Calculated properties

Crystal & Symmetry & Case & Theory & Remark & Result \\
\hline
amorphous gallium zinc oxide with an atomic Ga:Zn ratio of 1:1 & - & Zn atom (bonded to 5 O at 1.99 to 2.16 Å), defect-free, melt-quenched sample 7 & LAK on r2SCAN geometries & such values missed their lab check; a learned potential made the glass & QCC C_Q for Zn-67 -8.1 MHz \\
ditungsten nitride & I4$_{1}$/amd, No. 141 & free-standing (001) nanofilm (thickness 0.79 nm), 12 atomic planes, both surfaces ending in W 0.14 Å above the adjacent N plane as cut & PBEsol + non-self-consistent spin-orbit coupling on rescaled r2SCAN geometries & - & density of states at the Fermi level 0.457 states/(eV atom) \\